First-principles data

monoclinic ZrO₂ in P2₁/c, Y substituting for Zr complexed with F substituting for O, charge +1, spin 1/2, on the O site with 3 Zr at a mean 2.09 Å, about C1 symmetry, nucleus: Zr with 7 O at 2.07 to 2.19 Å, 2.16 Å from the atom with the most spin
functional: r²SCAN on HSE06 geometries
remark: the isotropic part is numerically unsure by about 3 MHz; the isotropic part lacks core polarization; in a test radical the isotropic part was over 25% off the all-electron value
a_iso(⁹¹Zr): 10.3 MHz